Compound	Symmetry	Case	Functional	Remark	Result
a-InGaZnO4 at a low density of 4.75 g/cm³	-	In atom (bonded to 6 O; 3.96 Å from the defect) at an O vacancy (charge 0; the missing O was bonded to 1 In, 1 Ga and 2 Zn; nearest metals Zn at 2.1 Å, Ga at 2.2 Å, In at 2.3 Å, Zn at 2.4 Å and Zn at 3.0 Å)	r2SCAN	such values missed their lab check, which had only other elements; a learned potential made the glass	C_Q(¹¹⁵In) 159 MHz; EFG tensor asymmetry 0.83
lanthanum replacing hafnium paired with a vacancy of oxygen at the 180-degree domain wall on (100) in polar orthorhombic (Pca21) Hf0.5Zr0.5O2	-	with the tetragonal pattern reversed and the polar layers in register, cations ordered in planes that alternate along c, charge +1, defect at (0, 0, 0) and (0.25, -0.25, 0.25) of the non-polar parent's cell, 3-fold O site, one defect per 51 Å² of wall, wall moving with oxygen crossing the cation plane	PBEsol on r2SCAN+rVV10 geometries	not checked against measurements; the defect changes its form as the wall passes; a layer can be half reversed, so the wall's places are only nominal; the defect's form is only metastable; the wall slides freely from some places; a well on the path isn't counted; uncorrected for its images' field, which can attract the wall	overall energy barrier for the domain wall to pass the defect, easier direction 1.481 eV; highest overall energy barrier for domain-wall motion past the defect in the harder direction 1.498 eV
the gas-phase protolysis BCl3 + CH3CH(CH3)OH → BCl2OCH(CH3)2 + HCl	-	-	r2SCAN-D4//ωB97X-D3(BJ)	the same calculation in ωB97M-V missed its lab check on activation energies	activation enthalpy at 298 K relative to the separated reactants on the singlet surface 2.1 kJ/mol
amorphous SiO2 with 4.1 OH per nm²	-	reaction O-H* + RuCp2 → O-Ru(C5H5)* + CpH (RuCp2 = bis(cyclopentadienyl)ruthenium) at a full inhibitor layer of bis(dimethylamino)dimethylsilane (bound by SiMe2(NMe2)2 + H* → SiC4H12N* + C2H7N; 2.1 per nm²), 1.45 nm² cell	ωB97M-V//r2SCAN+rVV10	not checked against measurements; one patch of a glass that a learned potential made; the slab has a lower form	reaction energy with the products still adsorbed, referenced to the separated reactants 1.08 eV
Cl-substituted GaN(0001) (8.6 OH replaced per nm², top Ga initially 75% OH-capped and 25% H2O-capped)	-	periodic surface cell, 1.05 nm² in area	r2SCAN+rVV10	a rebuilt layer, which a real surface needn't reach; the polar slab has an unscreened field; the starting surface has a lower form	E_HOMO of the slab's top half (vs. vacuum level) -7.24 eV; lowest empty level of the top half of the slab, measured from vacuum -4.13 eV
La/Ta co-doped tetragonal HfO2 (P42/nmc) with 3.12% La and 3.12% Ta on the cation sites	-	unstressed, disorder represented by a single Hf30LaTaO64 quasirandom cell	r2SCAN+rVV10	this method missed its lab check; the tetragonal cell is distorted, and is tetragonal only on average; functionals disagree widely	mean strain-clamped static permittivity, electronic plus ionic 44.6; smallest principal component of the clamped static dielectric tensor 19.4; intermediate principal value of the clamped static dielectric tensor 51.3; highest principal static relative permittivity at constant strain 63.3
gas-phase dissociative ionization e⁻ + IrMeF2 → IrF2 + CH3⁺ + 2 e⁻	-	-	r2SCAN-D4//ωB97X-D3(BJ)	not checked against measurements	thermochemical threshold at 0 K 12.95 eV
β-Si3N4	P63/m, hexagonal	C–vacancy defect pair (C_Si–Vac_Si), charge 0, spin 1, about C1 symmetry, nucleus: Si with 4 N at 1.72 to 1.74 Å, 1.72 Å from the atom with the most spin	PBEsol on HSE06 geometries	the ground state is unsure; the isotropic part lacks core polarization	isotropic hyperfine constant a(²⁹Si) 9.80 MHz; axial spin-dipolar term b of the ²⁹Si A-tensor (A∥ = a_iso + 2b) -0.64 MHz
Al(CH3)3 adsorbed on the bare RuAl(110) surface	-	molecular adsorption, coverage 1.00 nm⁻²	r2SCAN+rVV10	this method missed its lab check; counts from the monomer, though the vapour can be largely dimers	adsorption energy (negative if bound) -2.15 eV
aqueous conversion of [Zn(HO2)2(H2O)3] (trigonal bipyramidal, singlet, ligand bound by 2 O, protonated at O ×2) to [Zn(HO2)2(H2O)2] (tetrahedral, singlet, ligand bound by 2 O, protonated at O ×2)	-	balanced by liquid water; ligand, in any protonation state: peroxide	LC-ωPBE-D3(BJ)/SMD//B3LYP-D4 with no outer waters	not checked against measurements	standard free energy change ΔG° at 25 °C -4.0 kJ/mol
second transition state in the aqueous cleavage of the Si-O bond of Si(NH2)(OH)2-OSiH3 (a cluster model of silicon oxynitride) by HF with H3O⁺	-	3 further explicit waters, etchant at 1 mol/L, its parts already together, associative path; at this point: Si-O breaks and H transfer	ωB97M-V/SMD//B3LYP-D4	-	WBI of the Si–O bond to the leaving group 0.20; central Si atomic charge (IAO) 1.94 e; charge of the departing O atom in the intrinsic atomic orbital basis -0.87 e
Mo5Si3	I4/mcm	(100) surface, outer planes as cut: Mo2Si2/Mo2/Si2/Mo2 at depths of 0.0/0.7/1.6/2.2 Å, axes: 9.7 × 9.7 × 4.9 Å	rev-vdW-DF2	not checked against measurements	surface energy σ (at mid-range chemical potentials) 3.17 J/m2; surface energy σ (Si-poor limit) 3.18 J/m2; surface energy σ (Si-rich limit) 3.16 J/m2